a shorted capacitor of polar (Pca21) Hf0.5Zr0.5O2 (001) between NiO2-ended LaNiO3(001) electrodes (8 cation planes thick, ordered alloy, cubic perovskite LaNiO3 strained to fit the film, abrupt single-domain model, polarization counted from cubic fluorite, at the interface that the polarization points away from) was studied in r²SCAN+rVV10 (remark: not checked against measurements; the electrode is strained by up to 6.2%; an electrode reconstructed), where its number of contacts per unit area between film O and electrode Ni atoms equals 7.6 per nm², its shortest contact distance between film O and electrode Ni atoms equals 1.76 Å, its avg. contact length, film O to electrode Ni equals 1.76 Å, its number of contacts per unit area between film Hf and electrode O atoms equals 3.8 per nm², its shortest contact distance between film Hf and electrode O atoms equals 2.30 Å and its avg. contact length, film Hf to electrode O equals 2.30 Å.